r2SCAN predicts that AgNO₃·H₂O (space group C2) has a hole density-of-states effective mass of 12.80 m0, a splitting between the top two valence bands at the VBM of 0.01 eV, a minimum splitting between the top two valence bands near the VBM of 0.00 eV and a hole effective mass averaged in the layer plane of 2.60 m0.